Computed values

We ran r2SCAN meta-GGA on tetragonal Ir2NbGe2 in I4/mmm, tetragonal and found that its atomic volume is 16.1 Å^3/atom.
When monoclinic Mo5Cr in C2/m, monoclinic (under uniaxial strain of +0.5% in the [010] direction) is calculated with r2SCAN meta-GGA, the atomic volume is 15.1 Å^3/atom.